Computed values

- Pt2InGa (Pmmn), wavelength: 920, thickness: 10: r²SCAN b* color value (+ yellow, − blue) 2, CIELAB chroma 2, solar absorptivity of a planar surface 38 %, T_vis (daylight, 10 nm thick film) 29 %, width of the photon-energy range with indefinite permittivity 0.00 eV, reflectivity difference ΔR between polarisations at λ = 920 nm 30 points
- NaAgGa2O4 (P2_1), bands: hse06, direction: fastest, kelvin: 300, field: 300, length: 50: ensemble Monte Carlo (on r2SCAN's valleys corrected by HSE06) (remark: still rising where the simulation ends) peak electron drift velocity 2.24 10⁷ cm/s